Calculated properties

* [Ru(C2H7NO)2(H2O)2]³⁺(aq), octahedral, doublet, ligand bound by 2 alcohol OH and 2 amine N, protonated at coordinated alcohol O ×2; ligand, in any protonation state: ethanolamine: B3LYP-D4/C-PCM with no outer waters highest harmonic vibrational frequency 3789 cm^-1
* Hf (P63/mmc, No. 194), bound vacancy–oxygen pair, O next to 5 Hf: r2SCAN meta-GGA (remark: not checked against measurements; a site further from the vacancy may bind it more) binding energy of interstitial oxygen to the vacancy excluding ZPE (positive for attraction) 0.08 eV, binding energy Eb between the vacancy and the O interstitial (zero-point vibrations included, positive if binding is favourable) 0.08 eV
* hydroxylated monoclinic ZrO2 (-111) facet with 4.5 μ-OH groups per nm², C atom (in C7H11HfN; bonded to H, 2 C and Hf; one of 5 alike) of the adsorbed product of the step O-H* + O-Hf(C5H5)(NMe2)2* → (O)2Hf(C5H5)(NMe2)* + HNMe2 (earlier: HfCp(NMe2)3 binds at O-H and loses NMe2 as HNMe2), coverage 0.75 per nm²: r2SCAN+rVV10 (remark: the product may have lower forms) r(C-H) 1.08 Å, C-C bond length (min) 1.41 Å, length of the longest carbon–carbon bond 1.42 Å, r(C-Hf) 2.54 Å, height h above the top non-H atom of the adsorbate-free slab 2.4 Å
* a bilayer of WSSe (S-W-Se from the bottom) on WSSe (Se-W-S from the bottom) sliding from AbA BaB to AbA CbC stacking, sites lettered from the bottom, anions in capitals: r2SCAN+rVV10 (remark: not checked against measurements) peak interlayer shear stress on sliding from AbA BaB stacking 504 MPa